## YSbSe3 [No. 11]
r²SCAN+D4 results
E_f(V_Se) at the surface: 2.40 eV